formula	symmetry	theory	energy of formation [eV per atom]
Sr₄Te₃	R3̄m	r2SCAN+rVV10	-1.69
LaCo₉Ga₄	I4/mcm	r²SCAN	-0.18